Calculated properties

Calculations on In6AlP7 (space group I-4m2) with MACE-MPA-0 (machine-learned potential) yield an elastic modulus C44 of 42.19 GPa, an isotropic Poisson ratio (VRH) of 0.314, a HV (empirical estimate) of 4.604 GPa, a longitudinal wave velocity of the polycrystalline aggregate of 5.118 km/s, a shear sound speed (polycrystalline) of 2.664 km/s and a ΘD (elastic) of 300.6 K.